Crystal & Space group & Theory & Result \\
\hline
Cs$_2$K$_3$O$_6$Pu & #12 & r2SCAN & electron effective mass at 3° from [10−1] 15 m_e; electron effective mass at 9° from [101] 28 m_e; effective electron mass in the b direction 38 m_e \\
Cl$_6$HgRuTl & #5 & r2SCAN+rVV10 & effective electron mass in the b direction 3.0 m_e; electron mass 2° off the c-axis 5.1 m_e; conduction-band effective mass 2° off the bc-plane normal 25 m_e \\
Cd$_2$GeP$_4$ & #62 & r2SCAN & effective electron mass in the b direction 0.27 m_e; electron effective mass along a 0.39 m_e; electron effective mass along [001] 0.91 m_e \\
Tl2Ba3UO9 & P-3m1 & r2SCAN & electron effective mass along [001] 40 m_e \\
Ag$_3$F$_6$Sr & #65 & r2SCAN & electron effective mass along a 11 m_e; effective electron mass in the b direction 18 m_e \\
InLa$_2$O$_6$Rh & #14 & r2SCAN & effective electron mass in the b direction 1.3 m_e; electron effective mass at 20° from [101] 1.4 m_e; electron effective mass at 15° from [10−1] 1.6 m_e \\
CO$_5$Sb$_2$ & #8 & r2SCAN+rVV10 & electron effective mass along a direction 3° from [100] 0.56 m_e; m$_e$* (3° from c*) 0.65 m_e; effective electron mass in the b direction 0.81 m_e \\
BaIPSr & #160 & r2SCAN+rVV10 & effective mass of electrons in the (001) plane 0.46 m_e; electron effective mass along [001] 0.48 m_e \\
F$_6$NaTiTl$_2$ & #139 & r2SCAN+U & effective mass of electrons in the (001) plane 0.66 m_e; electron effective mass along [001] 0.29 m_e \\
AgBr$_4$Ir & #12 & r2SCAN+rVV10 & effective electron mass in the b direction 0.50 m_e; electron effective mass along a 3.2 m_e; out-of-plane (⊥ ab) electron effective mass m* 28 m_e \\
wurtz-stannite Ag$_2$CdS$_4$Si & - & r2SCAN & electron effective mass along a 0.22 m_e; electron effective mass along [001] 0.23 m_e; effective electron mass in the b direction 0.25 m_e \\
C$_{11}$H$_{17}$Cl$_3$O$_4$ & #4 & r2SCAN+rVV10 & effective electron mass in the b direction 2.2 m_e \\
ordered Ga$_{0.5}$Al$_{0.5}$Br$_2$ & #52 & r2SCAN+rVV10 & electron effective mass along [001] 0.73 m_e; electron effective mass along a 1.6 m_e; effective electron mass in the b direction 1.9 m_e \\
C$_{32}$H$_{32}$CuN$_2$O$_{10}$ & #2 & r2SCAN+rVV10 & electron effective mass along a direction 12° from [100] 0.90 m_e; electron effective mass at 15° from the normal to the ac plane 5.9 m_e \\
MoO3 & Pnma & r2SCAN & electron effective mass along a 0.32 m_e; effective electron mass in the b direction 1.2 m_e; electron effective mass along [001] 1.3 m_e \\
C$_6$H$_6$AgBF$_4$N$_4$ & #7 & r2SCAN+rVV10 & electron effective mass at 16° from [10−1] 1.0 m_e; m$_e$* (31° from c*) 10 m_e \\